| compound | space group | case | method | calculated E<sub>g</sub>^dir [eV] |
|---|---|---|---|---|
| RbTlS2 | P-6m2 | - | TPSSh | 2.437 |
| SrZn2F6 | P-31m | -2% uniaxial strain along [1-100] | DD-RSH-CAM | 11.91 |